Crystal & System & Functional & Remark & Result \\
\hline
gas-phase reaction Mo(OEt)4 → MoH(OEt)3 + MeCHO & - & ωB97M(2)//ωB97M-V & not checked against measurements; the saddle lies below the separated products & activation enthalpy at 298 K (one step) 123.7 kJ/mol \\
gas-phase reaction Si(CH3)3(OC(CH3)(CHC(CH3)(O))) → Si(CH2)(CH3)(OC(CH3)(CHC(CH3)(O))) + CH4 & - & PBE0-D3(BJ) & the same calculation in ωB97M-V missed its lab check on main-group barriers & activation enthalpy at 298 K (one step) 295.0 kJ/mol; activation entropy at 298 K and 1 bar (one step) -27 J/(mol K) \\
gas-phase abstraction Nb((CH3)3CN)(N(CH3)2)3 + H → Nb((CH3)3CN)(CH3NCH2)(N(CH3)2)2 + H2 & - & PBE0-D3(BJ)//ωB97X-D3(BJ) & the same calculation in ωB97M-V missed its lab check on activation energies & activation enthalpy at 298 K (from separated reactants, doublet path) -2.2 kJ/mol \\
gas-phase reaction Ni(EtCp)2 + NH3 → Ni(EtCp)(NH2) + EtCpH & - & ωB97M(2)//PBE0-D3(BJ) & not checked against measurements; the barrier from the reactants' complex may be much higher & activation enthalpy at 298 K (one step, from separated reactants) 159.1 kJ/mol \\
gas-phase ligand exchange between RuF5 and Si2H6 to form RuHF4 and SiH3SiH2F & - & PBE0-D3(BJ)//ωB97X-D3(BJ) & not checked against measurements & activation enthalpy at 298 K (from separated reactants, quartet path) -57.1 kJ/mol \\
gas-phase protolysis MoH2Cp2 + N2H4 → MoH2(NH2NH)Cp + CpH & - & PW6B95-D3(BJ)//ωB97X-D3(BJ) & the same calculation in ωB97M-V missed its lab check on activation energies & activation enthalpy at 298 K (from separated reactants, singlet path) 161.3 kJ/mol \\
gas-phase reaction Ti(CH3CH(CH3)O)4 → Ti(CH3CH(CH3)O)3(CH3) + CH3CHO & - & r2SCAN-D4//PBE0-D3(BJ) & the same calculation in ωB97M-V missed its lab check on main-group barriers & activation enthalpy at 298 K (one step) 220.4 kJ/mol \\
gas-phase reaction AlH(CH3)Cl → AlCl + CH4 & - & rev-vdW-DF2//PBE0-D3(BJ) & the same calculation in ωB97M-V missed its lab check on main-group barriers & activation enthalpy at 298 K (one step) 294.8 kJ/mol \\
gas-phase ligand exchange Ru(C2H5)Cp(CO)2 + SiH2Cl2 → RuCpCl(CO)2 + SiH2ClCH2CH3 & - & PW6B95-D3(BJ)//ωB97X-D3(BJ) & not checked against measurements; part of the path wasn't followed, so the barrier may be higher & activation enthalpy at 298 K (from separated reactants, singlet path) 119.0 kJ/mol \\
the gas-phase oxygen transfer OsO4 + CO → OsO3 + CO2 & - & PBE0-D3(BJ)//ωB97X-D3(BJ) & the same calculation in ωB97M-V missed its lab check on activation energies; spin-contaminated & activation enthalpy at 298 K (from separated reactants, singlet path) 138.4 kJ/mol \\
gas-phase reaction HF + Si(NH2)4 → NH3 + SiF(NH2)3 & second reactant: a molecular model of an amino group; surface modeled: silicon nitride & PBE0-D3(BJ)//ωB97X-D3(BJ) & not checked against measurements; part of the path wasn't followed, so the barrier may be higher & activation enthalpy at 298 K (from separated reactants, singlet path) -3.9 kJ/mol \\
gas-phase ligand exchange between VOCl3 and AlH3 to form VH(O)Cl2 and AlH2Cl & - & CCSD(T)//ωB97X-D3(BJ) & not checked against measurements; the saddle lies below the separated products; its basis overbinds saddles with such heavy atoms, so the barrier is probably too low & activation enthalpy at 298 K (from separated reactants, singlet path) -45.9 kJ/mol \\
the gas-phase reaction GaCl2(StBu) → GaCl2(SH) + Me2C=CH2 & - & CCSD(T)//PBE0-D3(BJ) & not checked against measurements & activation enthalpy at 298 K (one step) 213.8 kJ/mol \\
gas-phase reaction Ta(NtBu)(NEt2)3 → Ta(NtBu)(NHEt)(NEt2)2 + C2H4 & - & r2SCAN-D4//PBE0-D3(BJ) & not checked against measurements & activation enthalpy at 298 K (one step) 267.6 kJ/mol \\
gas-phase reaction GaH2(OMe) → GaH3 + HCHO & - & ωB97M(2)//PBE0-D3(BJ) & not checked against measurements; the saddle lies below the separated products & activation enthalpy at 298 K (one step) 145.8 kJ/mol \\
the gas-phase ligand exchange Si(OCH3)4 + AlH3 → SiH(OCH3)3 + AlH2(CH3O) & - & r2SCAN-D4//ωB97X-D3(BJ) & not checked against measurements; the saddle lies below the separated products & activation enthalpy at 298 K (from separated reactants, singlet path) -38.5 kJ/mol \\
gas-phase ligand exchange Ir(MeCp)(cod) + Al(CH3)3 → Ir(CH3)(cod) + Al(MeCp)(CH3)2 & cod: 1,5-cyclooctadiene & PBE0-D3(BJ)//ωB97X-D3(BJ) & not checked against measurements; the saddle lies below the separated products; part of the path wasn't followed, so the barrier may be higher & activation enthalpy at 298 K (from separated reactants, singlet path) 30.4 kJ/mol \\
the gas-phase reaction InCl2(NHMe) → InHCl2 + HN=CH2 & - & PBE0-D3(BJ) & not checked against measurements & activation enthalpy at 298 K (one step) 162.0 kJ/mol; activation entropy at 298 K and 1 bar (one step) -13 J/(mol K) \\
gas-phase reaction CH3C(O)OH + Si(OH)3(Si(OH)3) → SiH(OH)3 + Si(OH)3(OC(O)(CH3)) & second reactant: a molecular model of an oxygen vacancy, which is an Si-Si bond; surface modeled: silica & PW6B95-D3(BJ)//ωB97X-D3(BJ) & not checked against measurements & activation enthalpy at 298 K (from separated reactants, singlet path) 105.1 kJ/mol \\
gas-phase reaction Al(CH3CH(CH2)CH3)F2 → Al(CH3)F2 + CH3CHCH2 & - & RPBE//PBE0-D3(BJ) & the same calculation in ωB97M-V missed its lab check on main-group barriers & activation enthalpy at 298 K (one step) 136.7 kJ/mol \\
gas-phase reaction InMe2(OMe) → InHMe2 + HCHO & - & ωB97M(2)//PBE0-D3(BJ) & not checked against measurements; the saddle lies below the separated products & activation enthalpy at 298 K (one step) 126.3 kJ/mol \\
the gas-phase reaction HfCp(NMe2)3 + HF → HfF(NMe2)3 + CpH & - & PBE0-D3(BJ) & not checked against measurements; the barrier from the reactants' complex may be much higher & activation enthalpy at 298 K (one step, from separated reactants) 27.4 kJ/mol; activation entropy at 298 K and 1 bar (one step, from separated reactants) -150 J/(mol K) \\
the gas-phase reaction AlH2(EtCp) → AlH2(CH3) + cyclo[C(CH2)CHCHCHCH] & - & CCSD(T)//PBE0-D3(BJ) & the same calculation in ωB97M-V missed its lab check on main-group barriers; a bond opens before this saddle, over an unknown barrier & activation enthalpy at 298 K (one step) 204.4 kJ/mol \\
gas-phase reaction Al(N(CH3)2)2(CH3O) → AlH(N(CH3)2)(CH3O) + CH3NCH2 & - & ωB97M-V//PBE0-D3(BJ) & this method missed its lab check on main-group barriers & activation enthalpy at 298 K (one step) 177.6 kJ/mol \\